Simulation summary

triclinic Cu₂Ga₂STe₃ (P1), P1-ordered, unlike-pair fraction 50% by DFT-LDA (remark: doubtful: it includes the strain energy of another functional's geometry) -> configurational energy (C2 ordering taken as zero) 0.154 meV atom⁻¹
B5P2AsSb2 (P1), P1 order with 44% unlike pairs by DFT (r2SCAN) -> configurational energy (C2 ordering taken as zero) 7.261 meV atom⁻¹
triclinic Zn₂Si₂PSb₂As (P1), P1-ordered, unlike-pair fraction 67% by rMS-RPBEl (remark: doubtful: it includes the strain energy of another functional's geometry) -> configurational energy (C2 ordering taken as zero) -25.41 meV atom⁻¹
SrAg2GeS2Se2 (P1), P1 order with 56% unlike pairs by hybrid DFT (HSE06) -> configurational energy (C2 ordering taken as zero) 0.007 meV atom⁻¹
triclinic As₂SO₂ (P1), P1-ordered, unlike-pair fraction 44% by r2SCAN+D3(BJ) -> configurational energy (C2 ordering taken as zero) -19.68 meV atom⁻¹
orthorhombic Cd₃ZnTe₂Se₂ (Fmm2), P1-ordered, unlike-pair fraction 67% by DFT (PBEsol) -> configurational energy (C2 ordering taken as zero) 7.580 meV atom⁻¹